First-principles data

The initial uptake of MoCl5 after the inhibitor aniline (100 Pa; a full layer wherever it stays) on bare Mo(110) versus α-cristobalite SiO2(101) with 4.9 single silanols per nm² (precursor at 10 Pa) was studied in transition-state theory on optB88-vdW//r²SCAN+rVV10 (no better than guessing on published processes) (remark: r2SCAN+rVV10 missed its lab check on sticking probabilities; first steps on ideal surfaces, not a film's selectivity; this approach missed its lab check on selectivity; uptake on hydroxylated cristobalite may be too high), where its log10 of the uptake rate on Mo(110) over that on hydroxylated cristobalite (250 °C) equals 0.0 and its log10 of the uptake rate on Mo(110) over that on hydroxylated cristobalite (550 °C) equals -1.9.